Simulation summary

| formula | symmetry | case | method | remark | result |
|---|---|---|---|---|---|
| aqueous Zr(OH)3-OZr(OH)3 + F⁻ reaction (Zr–O cleavage, ZrO2 cluster model) | - | explicit solvation +1 H₂O, etchant 1 mol·L⁻¹, initial binding of the incoming group at the metal | PBE0-D3(BJ)/SMD//B3LYP-D4 | this method missed its lab check; the change with temperature is unreliable; the metal has fewer neighbors than in many solids, so may react far more easily than its film; the metal may hold too few waters; with so few waters the barrier may be far off; ωB97M-V's barriers on metals are below measured ones; forms with a further bridge, which can be much lower, were left out | decadic logarithm of the Eyring–Polanyi rate per bond in s⁻¹ at 80 °C with etchant at 1 mol dm⁻³ 3.9 |
| gallium antimonide | - | vanadium on the Ga site, lowest formation energy configuration for each q | DFT-HSE06 | not checked against measurements | ΔE^f (q = -1, E_F = E_v, hydrostatic, ΔV/V_0 = -1.5%) 26 meV; ΔE^f (q = -1, E_F = E_v, hydrostatic, ΔV/V_0 = +1.5%) -27 meV; strain-induced change in formation energy of the defect in charge state -1 with the Fermi level at the valence band maximum, most favourable orientation, (001) biaxial strain of -2% -82 meV; strain-induced change in formation energy of the defect in charge state -1 with the Fermi level at the valence band maximum, most favourable orientation, (001) biaxial strain of +2% -236 meV; formation enthalpy change of the defect in charge state -1 with uniaxial loading along [110] to -1% strain, preferred orientation, Fermi energy at the valence-band edge -67 meV; formation enthalpy change of the defect in charge state -1 with uniaxial loading along [110] to +1% strain, preferred orientation, Fermi energy at the valence-band edge -80 meV |
| the gas-phase protolysis GeCl4 + CH3CH2OH → GeCl3OCH2CH3 + HCl | - | - | ωB97X-D3(BJ) | - | Δ_rS(298 K, 1 bar) -7.4 J/(mol K); ΔZPVE from reactants to products -9.9 kJ mol⁻¹ |
| Mn at the Σ5 (001) twist grain boundary in fcc Ir | - | substituting for Ir, 2.71 solute atoms per nm² | LDA + Landauer transport | the same calculation in r2SCAN missed its lab check on pure metals' clean boundaries; what a magnetic solute adds depends strongly on the functional; may not be converged | added area-specific resistance vs. the undoped boundary 0.123 fΩ m²; areal resistance 0.720 fΩ m²; mean probability of electron backscattering at the interface 59.6 %; G/A (Landauer) 0.8273 ×10¹⁵ S/m² |
| bixbyite In2O3 | Ia-3 | Os on In's site, on the In site with 6 O neighbours at a mean 2.18 Å, net spin 3 μB at charge +2 and 2 μB at charge +1 | DD-r2SCAN | - | (2+/+) defect level above the top of the valence band 2.59 eV; (2+/+) defect level below the bottom of the conduction band 0.93 eV |
| Ga3≡As• dangling bond near the HfO2/GaAs(110) interface | - | 1.2 Å into the GaAs from interface 2, the lower (110) face of GaAs against HfO2, total charge 0, reaction: As• + H2O → As-OH + H | RPBE | one path at one site in one model; the released atom ends up bonded, not free; an end point may not be fully relaxed; the end is hardly a minimum; the path dips below its start; not checked against measurements | reaction energy ΔE_r (E_FS − E_IS) 1.86 eV |
| an O vacancy with added H near the interface of amorphous HfO2 on monolayer MoS2 | - | 1.1 Å into the amorphous HfO2 from interface 1 | TASK | one site in one model; one charge is only metastable; the passivant doesn't stay bonded at the defect; includes a wider rearrangement of the stack; the same calculation in HSE06 missed its lab check | trap energy above the valence band of 1L MoS2, +3/+2 transition 5.84 eV; trap energy above the valence band of 1L MoS2, +3/+1 transition 2.30 eV; trap energy above the valence band of 1L MoS2, +2/+1 transition -1.24 eV |
| bare (-111) surface of monoclinic ZrO2 | - | F atom (bonded to W; F-W 1.83 Å; one of 2 alike) of intact adsorbed WF6, 0.75 nm⁻² coverage | PBEsol ΔSCF on r2SCAN+rVV10 geometries | its lab check passed, but had no case like this; at best metastable, as a reacted form is lower; less sure, as electrons probably drifted into a level that the hole pulls down | BE(F 1s) relative to E_vac of the surface prior to adsorption (single-line experimental calibration) 691.05 eV |
| In-Ga-Zn oxide (amorphous, 1:2:1 metal atomic ratio) | - | O atom (bonded to 1 In and 2 Ga at 1.85 to 2.19 Å), melt-quench model no. 5, without defects | r2SCAN with semicore states | such values missed their lab check; a learned potential made the glass | NQCC C_Q for ¹⁷O -3.68 MHz |
| dissociation of adsorbed SiH2Cl2 into adsorbed SiHCl2 and adsorbed H on Ni-terminated δ-Ni2Si(100), axes ordered b < a < c, at a PF3 precoverage of 2.9 nm⁻² | - | periodic surface cell of 1.05 square nanometres | RPBE//rev-vdW-DF2 | the layer rearranges into a higher form than its reference, and a lower one may exist | reverse activation energy relative to the separately adsorbed products 0.32 eV; apparent activation energy relative to the gas-phase reactant -0.31 eV; difference in gas-referenced transition-state energy between the covered and clean surfaces (covered − clean) 0.63 eV |
| gaseous Al(acac) | - | name: (acetylacetonato)aluminium | G0W0@ωB97X-D3(BJ)//ωB97X-D3(BJ) | not checked against measurements | binding energy of occupied level 14 counted down from the HOMO, degenerate levels counted once 17.2 eV; binding energy of occupied level 15 counted down from the HOMO, degenerate levels counted once 18.9 eV; binding energy of occupied level 16 counted down from the HOMO, degenerate levels counted once 19.9 eV; binding energy of occupied level 17 counted down from the HOMO, degenerate levels counted once 23.2 eV; binding energy of occupied level 18 counted down from the HOMO, degenerate levels counted once 24.5 eV; binding energy of occupied level 19 counted down from the HOMO, degenerate levels counted once 25.3 eV |
| fifth transition state in the aqueous cleavage of the Si-N bond of SiF2-NH in the ring SiF2NH(SiH2NH) (a cluster model of silicon nitride) by H3PO4 | - | 3 further explicit waters, etchant at 1 mol/L, associative path; at this point: Si-N breaks | ωB97M-V/SMD//B3LYP-D4 | - | WBI(Si–N_leaving) 0.08; charge of the central Si in Knizia's intrinsic atomic orbital scheme 1.94 e; leaving N atom charge (IAO) -1.02 e |
| Cl adatom on Al-terminated NiAl(100) | - | - | r2SCAN+rVV10//rev-vdW-DF2 | the same calculation in rev-vdW-DF2 missed its lab check on binding energies | Gibbs free energy change on adsorption (harmonic) at 200 °C and 10 Pa -3.46 eV; Gibbs free energy change on adsorption (harmonic) at 300 °C and 10 Pa -3.26 eV; Gibbs free energy change on adsorption (harmonic) at 400 °C and 10 Pa -3.05 eV |
| amorphous InGaZnO4 quenched at 3 K/ps | - | O atom (neighbours Ga at 1.96 Å (which has 4 O), In at 2.09 Å (5 O), In at 2.17 Å (5 O), Zn at 2.25 Å (5 O); 1.8 Å from the defect) at an O vacancy (charge +2; the missing O was bonded to 2 In and 1 Ga; nearest metals In at 2.0 Å, Ga at 2.1 Å, Ga at 2.5 Å, In at 2.7 Å and Ga at 3.3 Å) | r2SCAN ΔSCF | not checked against measurements; a learned potential made the glass; without the cell's charged background, about 0.2 eV higher per unit of positive charge | O 1s chemical shift in binding energy, referenced to the average of all O sites in the defect-free film 0.43 eV |
| Al-site-doped AlAs (F-43m) with 3.4×10²⁰ Mg atoms per cm³ (1.56% of that sublattice) | - | periodic charge-neutral doping, pristine r2SCAN lattice constants, SOC not included | TASK on r2SCAN geometries | the same calculation in HSE06 missed its lab check | computed change in the gap between the host-like VBM and CBM on doping -0.032 eV |
| amorphous In-Zn oxide (In:Zn = 1:2) | - | In atom (bonded to 5 O; 2.68 Å from the defect) (the lower in coupling of 2 such) at interstitial H (charge -1; as a hydroxyl; nearest metals Zn at 2.5 Å, Zn at 2.6 Å, Zn at 2.6 Å, In at 2.7 Å and In at 2.7 Å) | LAK on r2SCAN geometries | such values missed their lab check, which had only other elements; a learned potential made the glass; it may ionize in a larger cell; metals trap two of the electrons, and in HSE06 such forms are almost never as stable as charge +1; includes a lasting rearrangement of the glass | quadrupole coupling constant C_Q of ¹¹⁵In 243 MHz |